formula; case; method; remark; result
Sn_5 cluster on uncovered β-Mo2N(001); non-reacted adsorption configuration; PBEsol; the same calculation in r2SCAN+rVV10 missed its lab check; energy of the heaped or upright form less the flat-lying form 0.92 eV
clean C54-TiSi2(001); "reaction Ru(tmm)(CO)3 → Ru(CO)3* + tmm* (Ru(tmm)(CO)3 = tricarbonyl(trimethylenemethane)ruthenium) at a full inhibitor layer of pyridine (bound by pyridine → C5H4N* + H*; 3.8 per nm²), less one molecule per cell,, A = 1.57 nm², P = 10 Pa"; transition-state theory on optB88-vdW//r2SCAN+rVV10; "not checked against measurements; an upper limit; from a constrained structure, not a true saddle; the inhibitors move aside, over an unknown barrier; the slab has a lower form; the true top may be higher; with estimated vibrations"; "Arrhenius activation energy at 250 °C, relative to the adsorbed state 1.84 eV; log10 of the surface reaction rate constant relative to the adsorbed state, k in s⁻¹, T = 250 °C -6.3; base-10 logarithm of the reactive sticking coefficient, 250 °C -17.0"
the reaction RhCp(CO)2* + O* → RhCp(CO)* + CO2* on Rh(111) precovered with 10.2 O per nm²; 1.57 nm² cell; optB88-vdW//rev-vdW-DF2; "the same calculation in rev-vdW-DF2 missed its lab check on clean surfaces' barriers; the clean surface's cell may differ in width"; difference in gas-referenced transition-state energy between the covered and clean surfaces (covered − clean) 1.65 eV
Cl/Al(110) with 6.7 Cl atoms nm⁻² adsorbed on the originally clean surface; reaction 1/2 Cl2(g) → Cl(surface), surface area of 0.90 nm² per cell; RPBE//r2SCAN+rVV10; r2SCAN+rVV10 missed its lab check; "mean ΔE_rxn from zero up to this coverage -2.01 eV; average ΔE of reaction over the coverage range from 4.4 per nm² to the present coverage -1.91 eV"
boundary of a (10-15) twin in WC (structure type WC); -; PBEsol; "not checked against measurements; a lower structure may exist"; work of separation of the interface 6.71 J/m²
CH4 on the mixed nickel/silicon-terminated NiSi (111) surface; -; rev-vdW-DF2; -; "adsorption zero-point energy difference, adsorbed minus free state 0.02 eV; net Bader charge of the adsorbate -0.02 e; ΔΦ (after minus before adsorption) at one adsorbate per 1.16 nm² -0.04 eV; highest unscaled harmonic adsorbate frequency ω_max 3056 cm⁻¹"
hydroxylated monoclinic ZrO2(-111), with 4.5 bridging OH per nm², carrying the product of O-H* + MoO2Cl2 → O-MoO2Cl* + HCl; H2 adsorbed, A = 1.33 nm², P = 10 Pa; transition-state theory on optB88-vdW//r2SCAN+rVV10; "not checked against measurements; the precursor's own reaction is doubtful"; log10 of the equilibrium site occupancy (fraction of sites) by the intact molecule at 250 °C, neglecting reactions -8.0
GaN; Co interstitial, charge +2, spin 3/2, about C3v symmetry, nucleus: Ga with 4 N at 1.93 to 2.00 Å, 4.03 Å from the atom with the most spin, mean of 3 alike; DD-PBE0 on HSE06 geometries; -; "⁶⁹Ga nuclear quadrupole coupling eQV_zz/h 20.3 MHz; spin density integrated over the atom's Voronoi cell 0.014 electrons"